Computed values

We ran ωB97M-V//ωB97X-D3(BJ) on the gas-phase dissociation YOBr⁺ → YO⁺ + Br (remark: not checked against measurements) and found that its dissociation energy (T = 0 K) is 1.27 eV.